Calculated properties

gaseous RuS, name: ruthenium monosulfide / B2GP-PLYP-D3(BJ)//ωB97X-D3(BJ) (remark: not checked against measurements) / vertical ionization energy: 8.42 eV
gaseous HfCl3(OCH2CF3), name: trichloro(2,2,2-trifluoroethoxo)hafnium / ωB97M-V//ωB97X-D3(BJ) (remark: not checked against measurements) / vertical ionization energy: 11.67 eV / first adiabatic ionization energy (cation relaxes to a rearranged structure): 10.67 eV / EA (vertical): 0.10 eV / electron affinity E(optimized neutral) − E(optimized anion): 0.95 eV / first VDE of the corresponding monoanion: 2.47 eV
gaseous WOCl3, name: trichlorooxotungsten / CCSD(T)//ωB97X-D3(BJ) (remark: not checked against measurements) / vertical ionization energy: 8.35 eV / IE_ad: 8.00 eV / EA (vertical): 1.94 eV / electron affinity E(optimized neutral) − E(optimized anion): 2.42 eV / first VDE of the corresponding monoanion: 2.83 eV
gaseous Si(OH)(OMe)2, name: hydroxodimethoxosilicon / B2GP-PLYP-D3(BJ)//ωB97X-D3(BJ) (remark: not checked against measurements) / vertical ionization energy: 7.76 eV / IE_ad: 6.19 eV / EA (vertical): 0.49 eV / electron affinity E(optimized neutral) − E(optimized anion): 1.30 eV / first VDE of the corresponding monoanion: 2.32 eV
gaseous Ga(NMe2)3, name: tris(dimethylamido)gallium / ωB97M-V//ωB97X-D3(BJ) / vertical ionization energy: 7.72 eV
gaseous MnI3, name: manganese triiodide / r2SCAN-D4//ωB97X-D3(BJ) (remark: not checked against measurements; lacks the spin-orbit correction) / vertical ionization energy: 8.77 eV
gaseous GeCl2(NEt2), name: dichloro(diethylamido)germanium / r2SCAN-D4//ωB97X-D3(BJ) (remark: not checked against measurements) / vertical ionization energy: 7.90 eV / EA (vertical): 1.92 eV / electron affinity E(optimized neutral) − E(optimized anion): 2.83 eV / first VDE of the corresponding monoanion: 3.46 eV
gaseous Ir(Me-amd), name: (N,N'-dimethylacetamidinato)iridium / r2SCAN-D4//ωB97X-D3(BJ) (remark: not checked against measurements) / vertical ionization energy: 6.01 eV / IE_ad: 5.90 eV / EA (vertical): 0.40 eV / adiabatic electron affinity (rearranged anion): 0.90 eV / vertical detachment energy (VDE) of the structurally rearranged anion: 1.33 eV
gaseous AlCl2(Me-amd), name: dichloro(N,N'-dimethylacetamidinato)aluminium / PBE0-D3(BJ)//ωB97X-D3(BJ) (remark: not checked against measurements) / vertical ionization energy: 8.52 eV / IE_ad: 8.17 eV
gaseous Ge(vinyl)3, name: trivinylgermanium / r2SCAN-D4//ωB97X-D3(BJ) (remark: not checked against measurements) / vertical ionization energy: 6.92 eV / IE_ad: 6.23 eV / EA (vertical): 1.03 eV / electron affinity E(optimized neutral) − E(optimized anion): 1.55 eV / first VDE of the corresponding monoanion: 2.13 eV
gaseous InMe2(CH2Ph), name: (benzyl)dimethylindium / PBE0-D3(BJ)//ωB97X-D3(BJ) (remark: not checked against measurements) / vertical ionization energy: 7.54 eV / IE_ad: 6.87 eV / electron affinity E(optimized neutral) − E(optimized anion): 0.61 eV / first VDE of the corresponding monoanion: 1.25 eV
gaseous SiMe2(vinyl), name: dimethyl(vinyl)silicon / r2SCAN-D4//ωB97X-D3(BJ) (remark: not checked against measurements) / vertical ionization energy: 7.14 eV / IE_ad: 6.26 eV / EA (vertical): 0.41 eV / electron affinity E(optimized neutral) − E(optimized anion): 0.85 eV / first VDE of the corresponding monoanion: 1.39 eV